formula  symmetry  system  theory  E$_f$ [eV atom⁻¹]
BaPbSr2Hf4O12  P4/mmm  -  r²SCAN  -3.51
Zn$_5$Mg$_3$Se$_6$Te$_2$  P1, triclinic  -  LDA  -0.77
ordered MoS$_{1.5}$Se$_{0.5}$  Pmn2$_1$, orthorhombic  two-dimensional (2D) nanosheet, 1 layer  PBE+D3(BJ)  -0.83
CrAlTi$_3$N$_5$  Cm, monoclinic  -  r²SCAN  -1.56